DFT (PBE) predicts that Cd3ZnSSe3 in Pm has a V/N of 27.0 Å³/atom.

vdW-DF gives BaCuP in P63/mmc (-0.5% uniaxial strain along [0001]) a V/N of 25.2 Å³/atom.

PET-OMat-S (machine-learned potential) predicts that WGeSi in I4mm has a V/N of 14.5 Å³/atom.

r²SCAN+rVV10 gives Cd2SeTe in R3m (ε_biax = -1% in the (0001) plane) an energy relative to the unstrained structure of 1.528 meV atom⁻¹ and an average in-plane stress (σxx + σyy)/2 (tensile > 0) of -0.786 GPa.

As measured, unstrained AlN (P63mc) has an electronic permittivity of 4.6. DFT (PBEsol) gives wurtzite AlN (ε_biax = +1.2% in the (0001) plane) a min. optical phonon freq. at Γ (imag. as negative) of 239.7 cm-1 and a mean clamped-ion dielectric constant of 4.605.

hybrid DFT (HSE06) predicts that LaAsO3 in P21/m has a computed minimum direct band gap of 3.949 eV.

MS2 gives WMoTe4 in P-6m2 a computed minimum direct band gap of 0.829 eV.

DFT (r2SCAN) gives Ba2CoVO6 in P-3m1 a maximum site-projected spin moment of 0.000 μ_B.

DFT (PBE) predicts that Ni3Cu in I4/mmm (+1.5% strain applied along the [110] axis) has a DOS near EF (about ±0.2 eV) of 1.236 states/eV per atom, a Fermi-surface average of vF of 2.107 10⁵ m/s, a spin polarization P close to the Fermi level of -68.37 %, a maximum site-projected spin moment of 0.564 μ_B, an energy relative to the unstrained structure of 1.472 meV atom⁻¹ and an axial stress under uniaxial loading (tensile positive) of 2.835 GPa.

GW (G0W0@PBEsol) gives antifluorite Be2C a computed bandgap of 1.95 eV.

DFT (PBEsol) gives spinel ZnIn2O4 in Fd-3m (+2% strain applied along the [110] axis) an energy relative to the unstrained structure of 2.425 meV atom⁻¹ and an axial stress under uniaxial loading (tensile positive) of 3.208 GPa.

MACE-MPA-0 (machine-learned potential) gives HfTa8AlC6 in P-6m2 (remark: without LO-TO splitting) an ω_max(Γ) of 637 cm-1.